Simulation summary

According to PBEsol on HSE06 geometries, a complex of fluorine incorporated on the nitrogen sublattice and manganese incorporated on the gallium sublattice in gallium mononitride (charge +1, spin 5/2, about Cs symmetry, nucleus: Ga with 4 N at 1.92 to 1.96 Å, 3.12 Å from the atom with the most spin, mean of 2 alike) (remark: the isotropic part lacks core polarization) has an isotropic ⁶⁹Ga hyperfine coupling a of 10.2 MHz and an axial ⁶⁹Ga hyperfine coupling b (A∥ = a + 2b) of 0.72 MHz.